DFT results

crystal, symmetry, functional, result
HfIrCoAl, I-4m2, BLYP, "near-Fermi-level density of states (DOS, window half-width ≈ 0.4 eV) 0.432 states/eV per atom; spin polarization near E_F 28.37 %; maximum local spin moment 0.932 μB"
Cu-Al compound CuAl7, #8, GGA-PBEsol, "near-Fermi-level density of states (DOS, window half-width ≈ 0.4 eV) 0.349 states/eV per atom"